Computed values

Within DFT (PBE), Ce3 In1 in Pm-3m, no. 221 is found to have a magnetic moment of 0.5 Bohr magnetons per atom.
Within DFT (r2SCAN), Ba1 Bi2 Ir2 in I4/mmm, no. 139 is found to have an electronic density of states near the Fermi level (within about 0.2 eV) of 0.551 states/eV per atom.